First-principles data

the gas-phase dissociative ionization e⁻ + EtPO3H2 → CH2P(O)(OH)2 + CH3⁺ + 2 e⁻, parent molecule: ethylphosphonic acid
functional: ωB97M-V//ωB97X-D3(BJ)
remark: not checked against measurements
minimum energy thermochemically required for the reaction at 0 K: 13.62 eV

cyclo[C(CF$_3$)CHC(CF$_3$)OSiHO]* → cyclo[C(CF$_3$)CHC(CF$_3$)OSiO]* + H* on Ir(211)
functional: optB88-vdW//rev-vdW-DF2
remark: the same calculation in rev-vdW-DF2 missed its lab check; the saddle is mainly another motion than the bond's breaking
activation energy from the adsorbed reactant: 0.43 eV